We ran r2SCAN+D3(BJ) on a neutral vacant molybdenum site (next to 2 S and 4 Se) in Mo2 S1 Se3 (space group Imm2) (cell size N_atoms = 24) and found that its mean outward relaxation of the nearest neighbours around the defect is -0.048 Å and its largest displacement magnitude among host-lattice atoms is 0.165 Å.